Simulation summary

formula & space group & method & result \\
\hline
TaWIr$_2$ & No. 47 & r²SCAN & mean interband ε″ (800–2500 nm) 13 \\
C$_{10}$H$_8$N$_2$O$_2$S & No. 2 & r2SCAN + spin-orbit coupling & valence-band spin splitting 0.00 meV; α (VB spin splitting) 0.00 eV Å; CB spin splitting 0.00 meV; conduction-band spin-splitting constant α 0.00 eV Å \\
YPt$_2$In$_5$ & No. 71 & r²SCAN & number of 4d electrons per yttrium atom in filled states 1.8; occupied Y 4d band center relative to the Fermi level -2.54 eV; number of 5d electrons per platinum atom in filled states 9.0; occupied Pt 5d band center relative to the Fermi level -3.61 eV; number of 5s electrons per indium atom in filled states 1.0; occupied In 5s band center relative to the Fermi level -6.14 eV \\
ZrNi & No. 51 & r²SCAN & ρ × λ (worst axis) 21.0 ×10⁻¹⁶ Ω m² \\
LiTaO$_3$ (lithium tantalate) & No. 2 & r²SCAN & mean Bader atomic volume of lithium 3.3 Å3; mean Bader atomic volume of tantalum 9.3 Å3; mean Bader atomic volume of oxygen 16.2 Å3 \\
LaCu13 & Fm-3c & r²SCAN & volume 13.5 Å³/atom \\
C$_{30}$H$_{26}$Co$_3$O$_{16}$ & No. 2 & r2SCAN+rVV10 & number of 2p electrons per oxygen atom in filled states 4.8; centroid of the occupied O 2p PDOS (E$_{VBM}$ = 0) -5.20 eV \\
Y6BiAs3P2 & C2/m & r2SCAN+rVV10 & number of 4d electrons per yttrium atom in filled states 1.9; number of 6s electrons per bismuth atom in filled states 1.5; occupied Bi 6s band center relative to the Fermi level -10.69 eV; number of 6p electrons per bismuth atom in filled states 3.8; occupied Bi 6p band center relative to the Fermi level -2.02 eV; number of 4s electrons per arsenic atom in filled states 1.5 \\
La4CuGa3 & P4/mmm & r²SCAN & mean Bader atomic volume of lanthanum 24.6 Å3; mean Bader atomic volume of copper 24.5 Å3; mean Bader atomic volume of gallium 28.8 Å3 \\
AgMgAlCl$_6$ & No. 163 & r²SCAN & calculated smallest direct gap 3.75 eV \\
Ca$_2$Ni$_3$ZnP$_4$ & No. 115 & r²SCAN & intraband plasma frequency 3.71 eV; r.m.s. Fermi speed 5.13 ×10⁵ m/s; ρ$_0$ × λ 19.0 ×10⁻¹⁶ Ω m²; lowest free-carrier plasma energy 2.40 eV; Drude plasma energy (maximum over directions) 4.22 eV; ρ × λ (best axis) 14.9 ×10⁻¹⁶ Ω m² \\
Cs$_2$Sc$_2$HfS$_6$ & No. 12 & r2SCAN+rVV10 shifted to the HSE06 gap & refractive index at 589 nm normal to the ab plane 2.30; n$_a$(589 nm) 2.51; refractive index n along [010] at λ = 589 nm 2.51 \\